DFT results

According to r2SCAN meta-GGA, Cr_Zr at the (0001) I2 stacking fault in zirconium (space group P63/mmc) (remark: this method missed its lab check) has a change in fault energy per 1% of sites, estimated for a dilute random solid solution of -7.3 mJ/m².

At the ωB97M-V/SMD//B3LYP-D4 level, the second intermediate in the aqueous cleavage of the Si-N bond of Si(NHSiH3)F2-NHSiH3 (a cluster model of silicon nitride) by acid hydrolysis with H3O⁺ (3 further explicit waters, etchant at 1 mol/L, associative path; at this point: adduct) shows a Si–N(leaving group) Wiberg bond index of 0.51, a net atomic charge of the silicon centre from intrinsic atomic orbitals of 1.90 e, a partial charge on the leaving nitrogen from intrinsic atomic orbital analysis of -0.95 e and a Wiberg bond order (WBO) of the new silicon–oxygen bond of 0.68.

At the ωB97X-D3(BJ) level, gaseous HfEtCl3⁻ (doublet, anion of: trichloro(ethyl)hafnium) shows a q_Hirshfeld(Hf) of 0.37 e, a Hirshfeld (stockholder) charge of the coordinated ethyl group of -0.35 e, a lowest net atomic charge on Cl from Hirshfeld population analysis of -0.35 e, a highest Hirshfeld charge on any Cl atom of -0.33 e, a spin population (Hirshfeld) of the hafnium atom of 0.84 and a Hirshfeld-integrated spin density on the ethyl moiety of 0.05.

At the DLPNO-CCSD(T)/CBS//B3LYP-D4 plus ωB97M-V/SMD solvation with no outer waters level, the aqueous equilibrium [SiO(OH)3]⁻ + C2H5NO2 ⇌ [Si(C2H4NO2)(OH)4]⁻ (ligand, in any protonation state: glycinate) (remark: not checked against measurements, and ωB97M-V/SMD's mean absolute error on binding constants is 8.1 log units) shows a log K_eq at 25 °C of -1.3.